First-principles data

r2SCAN+D3(BJ) run on C1 Se2 (No. 62) finished: me* = 1.27 m₀
r²SCAN run on calcium niobium selenide CaNb2Se6 (No. 12) finished: me* = 1.27 m₀